Computed values

1. borophosphosilicate glass (Si$_{28}$B$_{6}$P$_{4}$O$_{75}$, B:P:Si = 3:2:14), reaction P-O + H2O → P-OH + H-O of one molecule with one P-O bond, one representative 1.56 Å P–O bond in a 147° P–O–Si linkage, with 4 O ligands on the attacked P and 1 P and 1 Si on the leaving O: r2SCAN on r2SCAN+rVV10 geometries (remark: not checked against measurements; the glass is a bond-switching model; other bonds change too) E(pre-reaction complex) − E(empty glass) − E(free molecule) -0.50 eV
2. gas-phase reaction ZnBr2 + HF → ZnFBr + HBr: PBE0-D3(BJ) modulus of the imaginary harmonic frequency of the transition structure 51 cm-1, F···H separation in the TS structure for the bond undergoing scission 1.669 Å, Zn···Br separation in the TS structure for the bond undergoing scission 2.740 Å, internuclear distance of the partially formed Br-H bond in the activated complex 1.470 Å, internuclear distance of the partially formed Zn-F bond in the activated complex 1.796 Å
3. the reaction CHC* → CH* + C* on Al-terminated γ-TiAl(110): RPBE//rev-vdW-DF2 E$_{TS}$ − E$_{IS}$, with the adsorbed reactant as initial state 0.95 eV
4. InGaZnO$_{4}$ (amorphous, low density, 4.75 g/cm³), O atom (bonded to 1 In, 1 Ga and 1 Zn; 3.78 Å from the defect) at an O vacancy (charge +2; the missing O was bonded to 3 In; nearest metals In at 2.2 Å, In at 2.3 Å, In at 2.6 Å, Ga at 3.3 Å and Zn at 3.7 Å): LAK on r2SCAN geometries (remark: such values missed their lab check; a learned potential made the glass; includes a lasting rearrangement of the glass) ¹⁷O C_Q 3.57 MHz